With ωB97M-V//r2SCAN+rVV10, we obtain for the ligand transfer F* + BBr3 → Br* + BFBr2, which hands Br to a top Al atom (originally bonded to 2 O and 2 F) on fluorinated α-Al2O3(0001), with 10.2 F per nm² (1.37 nm² cell) (remark: r2SCAN+rVV10 missed its lab check on barriers; no saddle was found; the starting site has a lower form) an overall energy barrier, desorption included (largest energy rise from any state to any later state) of 0.49 eV. Calculations on the ligand transfer F* + Htfac → tfac* + HF (tfac = trifluoroacetylacetonate), which hands tfac to a top Hf atom (originally bonded to 5 F and 3 O) on fluorinated monoclinic HfO2(-111), with 18.3 F per nm² (1.31 nm² cell) with r2SCAN+rVV10 (remark: this method missed its lab check on barriers; includes a rearrangement after desorption; the barrier may be largely the molecule's release from another site; the starting site has a lower form; the surface is metastable, as it has a lower form) yield an overall energy barrier, desorption included (largest energy rise from any state to any later state) of 1.64 eV.